With r²SCAN, we obtain for W2Mo2Co (space group P1) a net magnetization of 0.4 μB per atom.

With r²SCAN, we obtain for Hf5Co4Pd (space group P4/mmm) a net magnetization of 0.4 μB per atom.